Simulation summary

crystal  symmetry  case  theory  conduction band minimum below the vacuum level [eV]
(110)-oriented cubic SrF2 surface  -  10.2 Å film  PBEsol  0.93
(11-20)-oriented Sn2Si3C4Ge surface  R3m  3.4 Å film  PBEsol  4.01
(11-20)-oriented HfSiC2 surface  R3m  4.9 Å film  PBEsol  3.70
(010)-oriented LiSbSe2 surface  P21/m  14.4 Å film  rev-vdW-DF2  4.81